DFT results

RPBE predicts that an indium-on-silicon substitution in α-MoSi2 (remark: not checked against measurements) has a minimum principal component of the elastic dipole tensor (positive = expansive) of 9.2 eV, an intermediate eigenvalue of the elastic dipole tensor (positive for lattice expansion) of 9.2 eV and an elastic dipole tensor, max. principal value (> 0 for expansion) of 18.4 eV.
r2SCAN+rVV10 gives the etch step (*Si)(*SiF)2SiF + H(g) → (*SiF)2SiHF + *Si• (H• breaking the Si-Si back bond) on Si(110) with a monolayer of F (one on each outermost Si atom) (1.25 nm² supercell) (remark: this method missed its lab check on barriers; no saddle was found; semilocal DFT tends to lower or remove radicals' barriers) an E_act (measured from the beginning of the reaction pathway) of 0.00 eV.
HSE06 on r2SCAN geometries predicts that an O atom (bonded to 1 In and 3 Zn; 3.26 Å from the defect) at an O vacancy (charge +2; the missing O was bonded to 1 In, 1 Ga and 2 Zn; nearest metals In at 2.4 Å, Zn at 2.4 Å, Ga at 2.6 Å, Zn at 3.0 Å and Zn at 3.2 Å) in amorphous InGaZnO4 (cooled at 270 K/ps) (remark: such values missed their lab check; a learned potential made the glass; the sign means little, as η is near 1) has a ¹⁷O quadrupolar coupling constant C_Q of -2.28 MHz.
transition-state theory on r2SCAN+rVV10 gives the reaction MoCl5 → MoCl4* + Cl* on Ru(0001) with 1 ML of H in fcc hollow sites (A = 1.01 nm², P = 10 Pa) (remark: this method missed its lab check on sticking probabilities; another reaction may be faster; crowded by its periodic images; the adsorbed molecule is an ion) an Arrhenius activation energy referenced to the adsorbed state at 250 °C of 0.42 eV, a log₁₀ of the Arrhenius prefactor for the surface reaction starting from the adsorbed state, in s⁻¹, at 250 °C of 11.7, a log10 of the rate constant from the adsorbed state in s⁻¹ at 250 °C of 7.6 and a log10 of forward reaction events per site per second at 250 °C, disregarding the reverse reaction of 2.0.
HSE06 predicts that a C atom (bonded to 4 Si at 1.85 to 1.92 Å; 3.1 Å from the defect's centre; 5.3 Å into the 4H-SiC from the interface) at a C vacancy (charge +2; 3.8 Å into the 4H-SiC from the interface) in a stack of SiO2 on a 4H-SiC(11-20) substrate (remark: one small model of the interface) has an IAO-derived net atomic charge q(C) in the ground state of -1.04 e.
rev-vdW-DF2 on r2SCAN+rVV10 geometries predicts that the reaction Si-F + NH3 → Si-NH2 + HF of one molecule with one Si-F bond in fluorosilicate glass (SiOF) with 7% F (modelled as Si36F8O68) (at one 1.58 Å bond picked for a low transition state, with the attacked Si bonded to F at 1.58, O at 1.60, O at 1.61 and O at 1.62 Å, and the leaving F to Si at 1.58 Å, the 1st of 2 such) (remark: barely checked against measurements; the glass is a bond-switching model; other bonds change too; probably about 0.2 eV too low, to judge by coupled cluster on molecules; the highest of 2 saddles) has an energy of the transition state with respect to the separated reactants (free molecule and glass) of 0.40 eV and a barrier height from the molecule's lowest-energy configuration adjacent to the bond of 0.53 eV.
r2SCAN ΔSCF on r2SCAN+rVV10 geometries predicts that a Ti atom (bonded to 4 F, and to 2 O of the surface) of intact adsorbed TiF4 on a-SiO2 with OH coverage of 4.1 nm⁻² (coverage = 0.69/nm2) (remark: not checked against measurements; one small patch, and a learned potential made the glass; the surface is metastable, as it has a lower form; less sure for a transition metal in a compound) has a ΔBE_initial(Ti 2p3/2) vs. Ti bonded to 4 F in TiF4(g) of -0.48 eV.
r2SCAN + harmonic transition-state theory gives migration of the fluorine interstitial in NW [Pm-3m, No. 221] (stable configuration: substitutional F on the N sublattice plus the ejected N atom) (remark: not checked against measurements; the lowest interstitial has a host atom off its site, which may take a high barrier to reach; in the undisturbed crystal it would dissolve less, bind to vacancies much more strongly and perhaps move faster; a lower path may have been missed; most of the impurity would be trapped at vacancies, so a measured diffusivity would be lower; reaching this path from the most stable site may cost more) a log₁₀ D (D in m²/s) at 100 °C of -70.6, a log₁₀ D (D in m²/s) at 400 °C of -42.3, a log₁₀ D (D in m²/s) at 800 °C of -29.3, a diffusion activation energy Q (from the slope of the Arrhenius plot at 400 °C) of 4.70 eV and a log₁₀[D₀/(m² s⁻¹)] at 400 °C of -7.2.
RPBE on rescaled PBEsol geometries gives the CoSi2(553) surface (fluorite structure, unreconstructed, vicinal to (111), terraces terminated by a complete Si-Co-Si trilayer, third most stable edge termination in PBEsol at mid-range chemical potentials, lowest-coordinated atom 4-fold Co, Si deficit of 1 per period relative to bulk plus terraces) (remark: not checked against measurements) an E_surf (chemical potentials midway between the pure elements' limits) of 1.65 J m⁻².
HSE06-D3(BJ)//r2SCAN+rVV10 gives the etch step *Ga + *OH + HF(g) → *Ga-F + H2O(g) (HF turning OH into H2O) on GaAs(110), with one OH on each top Ga and one H on each top As (surface unit cell of 1.35 nm²) (remark: not checked against measurements; the surface is metastable, as it has a lower form) a barrier height measured from the adsorbed state of 0.41 eV, a ΔETS (relative to the separated reactants) of -0.44 eV, a reverse activation energy from the adsorbed products of 0.38 eV and an effective activation energy Ea,eff (largest uphill climb from any state to a later one, desorption included) of 0.50 eV.
transition-state theory on HSE06-D3(BJ)//r2SCAN+rVV10 predicts that the reaction [C4H9O3P]H* + MoO2Cl2 → [C4H9O3P]MoO2Cl* + HCl at a full inhibitor layer of butylphosphonic acid (bound by BuPO3H2 + OH* → PC4H10O3* + H2O; 4.7 per nm²) on amorphous Ta2O5 with 4.7×10¹⁴ OH/cm² (A = 1.27 nm², P = 10 Pa) (remark: not checked against measurements; one patch of a glass that a learned potential made; the slab has a lower form; with estimated vibrations) has an Arrhenius activation energy referenced to the adsorbed state at 400 °C of 1.15 eV, a log10 of the rate constant from the adsorbed state in s⁻¹ at 400 °C of 4.0, a log10 kr (reverse reaction, kr in s⁻¹) at 400 °C of 12.3 and a log10 of the reactive sticking coefficient at 400 °C of -9.2.
PBE0-D3(BJ)//ωB97X-D3(BJ) gives the gas-phase dissociative ionization e⁻ + ZnEt(SiMe3) → Zn(SiMe3) + C2H5⁺ + 2 e⁻ (remark: not checked against measurements) a 0 K thermochemical limit for the reaction of 10.71 eV.